Computed values

Within r2SCAN+rVV10, initially bare tetragonal SrTiO3(001), TiO2-ended, after adsorbing 2.5 HCl per nm² (1.21 nm² cell) is found to have a mean net atomic charge (Bader) before modification, surface Ti that gains 1 added Cl neighbors of 2.29 e, a mean Bader charge of surface Ti bonded to 1 added Cl, after modification of 2.29 e, an avg. Ti-O back bond length, surface before modification, intact bonds, surface Ti with 1 added Cl of 1.929 Å and a mean Ti–O back-bond length after modification, intact back bonds of surface Ti bonded to 1 added Cl of 2.013 Å.
A vacancy–B defect pair (V_{Si}–B_{C}) in 4H-SiC (P6₃mc) (hk pair with h on the Si sublattice and k on the C sublattice, net magnetic moment 0 μB when the charge is +3 and 1 μB when it is +2) was studied in DFT-r2SCAN (remark: it has rearranged away from the named sites; the spin is unsure; may be a broken-symmetry spin state; one charge is never the lowest (negative U); such barriers missed their lab check, and real ones can be far lower), where its height of the crossing point above the initial-state minimum in the configuration coordinate diagram, hole capture at q = +2 equals 0.00 eV and its Marcus-theory energy barrier to hole capture, initial charge +2 equals 0.00 eV.
Within harmonic transition-state theory on rev-vdW-DF2, the reaction Al(iPr-amd)(CH3)2* → Al(CH3)2* + iPr-amd* on Al/Cu-terminated η2-CuAl(001) (axes b < c < a) (iPr-amd: N,N'-diisopropylacetamidinate) (remark: this method missed its lab check on barriers) is found to have a log10 of the rate constant of the forward reaction in s⁻¹ at 200 °C of 12.7, a log10 of the rate constant of the forward reaction in s⁻¹ at 300 °C of 13.0, a log10 of the rate constant of the forward reaction in s⁻¹ at 400 °C of 13.1, a log₁₀(k_−1/s⁻¹), reverse step, per site with θ = 1 for each reacting adsorbate, T = 300 °C of 7.0 and a log10 of the reactive sticking coefficient at 300 °C of 0.0.
Within DFT-HSE06, Sn interstitial migration in theta-Al₂O₃ (C2/m) (path: the lowest for long-range travel along one line, charge 0) (remark: a rival form or path lies close; not checked against measurements) is found to have a volume of migration, defined as +∂E_m/∂p of 3.3 Å3, a rate of change of the diffusion barrier with equibiaxial tensile strain in the (001) plane of 3 meV/% and a dE_m/dε (uniaxial stress ∥ [100], tensile ε > 0) of -26 meV/%.